First-principles data

r2SCAN+rVV10 predicts that the reaction O-GaMe2* + AcOH → O-GaMe(OAc)* + CH4 (co-reactant's ligand exchange; following O-H* + GaMe3 → O-GaMe2* + CH4; the grafted Ga is bonded to one O and one OH of the surface) on α-cristobalite SiO2(101) with 4.9 single silanols per nm² (1.63 nm² cell) (remark: includes a rearrangement of the surface) has a zero-point energy correction to the adsorption energy before reaction of 0.02 eV.